Task: estimate the LAK on r2SCAN geometries result for an O atom (bonded to 2 In and 1 Ga; to 3 In and 1 Ga without the defect; 2.36 Å from the defect) at an O vacancy holding one H (charge +1; as H on metal; the missing O was bonded to 3 In and 1 Ga; nearest metals In at 1.9 Å, In at 2.1 Å, Ga at 2.4 Å, In at 2.4 Å and Ga at 3.3 Å) in InGaZnO4 with an amorphous structure (remark: such values missed their lab check; a learned potential made the glass; includes a lasting rearrangement of the glass).
Answer: NQCC C_Q for ¹⁷O 5.65 MHz